Computed values

Within r2SCAN on r2SCAN+rVV10 geometries, the adsorbed product of the step O-SiMe3* + O3 → O-SiMe2(OOOMe)* (earlier: SiMe3(NMe2) binds at O-H and loses NMe2 as HNMe2) on α-cristobalite SiO2(101) slab with single (Q3) silanols at a coverage of 4.9 nm⁻² (surface coverage 0.61 nm⁻²) (remark: the product may have lower forms) is found to have a ΔVL on adsorption with respect to the adsorbate-free substrate of -0.43 eV.